First-principles data

W2MnB2 (P4/mbm) by r²SCAN → B_0 314 GPa
MgTe (Cmc21) by r²SCAN+rVV10 → B_0 37 GPa
BeSeO₄ (beryllium selenate) (I-4, #82) by r²SCAN → B_0 34 GPa
neltnerite (CaMn₆SiO₁₂) by r²SCAN+U → B_0 181 GPa
LiZr₂Co₄Pd₂In₃ (Immm, #71) by r²SCAN → B_0 119 GPa
TmFePd₆ (P4/mmm, #123) by r²SCAN → B_0 164 GPa
wurtzite BP (P63mc) by r²SCAN → B_0 170 GPa; vs lab value: BP (F-43m): bulk modulus = 173 GPa
TlSe-type InGaTe₂ by r²SCAN+rVV10 → B_0 25 GPa
Zr₂Sb₂O₇ (P4₂/ncm, #138) by r²SCAN → B_0 162 GPa
FeRe₂N₃ (P4/mmm, #123) by r²SCAN → B_0 324 GPa
TiMnRuAl (F-43m, #216) by r²SCAN → B_0 135 GPa
Bi₂B₆O₉ (P321, #150) by r²SCAN+rVV10 → B_0 41 GPa
LiBeTiF₇ (Cm, #8) by r²SCAN+U → B_0 22 GPa
pyrochlore Y₂Mn₂O₇ by r²SCAN → B_0 211 GPa
ThMn₂B₂ (I4/mmm, #139) by r²SCAN → B_0 132 GPa
ScFeC (P4₂/mmc, #131) by r²SCAN → B_0 130 GPa